DFT results

Within GGA-PBEsol, the band of the Si-O stretch of OH bonded to Si (2 modes per cell) at the reacting site after the step Hf-O-H* + InMe3 → Hf-O-InMe2* + CH4 (earlier: HfCl4 binds at O-H and loses Cl as HCl, then H2O replaces the grafted group's Cl with OH, releasing HCl (three times)) on OH-terminated α-cristobalite SiO2(101) with 4.9 single Si-OH groups per nm² (1.6 nm² per periodic cell) (remark: the product may have lower forms) is found to have a mean bond length ⟨r⟩ of the stretching bonds of 1.622 Å.